When Ag₂NiGeSe₄ [Pmn2₁, no. 31] is calculated with DFT-r2SCAN, the N(E) within ~0.4 eV of EF is 0.673 states/eV per atom.